r²SCAN+U+rVV10 run on orthoferrosilite (FeSiO3) finished: total magnetic moment per atom = 0.00 μ_B/atom
DFT-r2SCAN run on orthorhombic Sr3CoNbN4 (Pnna, orthorhombic) (remark: the magnetic order is undecided) finished: total magnetic moment per atom = 0.00 μ_B/atom
r²SCAN+U run on liebenbergite (Ni2SiO4) finished: total magnetic moment per atom = 0.00 μ_B/atom
DFT-r2SCAN run on orthorhombic CaMgO2 (Cmc2_1, orthorhombic) finished: total magnetic moment per atom = 0.00 μ_B/atom